Computed values

Within r2SCAN, monoclinic La₆RuGa₃ (No. 14) is found to have a volume of 29 Å3/atom.
Within r²SCAN+rVV10, AlTa4Te4Se4 (F-43m) is found to have a volume of 25 Å3/atom.
Within r2SCAN, Fr2NaAcF6 (Fm-3m) is found to have a volume of 21 Å3/atom.
monoclinic LiNp₂F₈ (No. 12) was studied in r²SCAN+U, where its volume equals 15 Å3/atom.
Within r2SCAN, monoclinic BaAg₂MgF₆ (No. 14) is found to have a volume of 15 Å3/atom.
monoclinic KNaBeCl₄ (No. 11) was studied in r²SCAN+rVV10, where its volume equals 23 Å3/atom.
CsLiMoF6 (C2) was studied in r²SCAN+U, where its volume equals 18 Å3/atom.
Within r2SCAN, orthorhombic Y₄CoGe₈ (No. 25) is found to have a volume of 20 Å3/atom.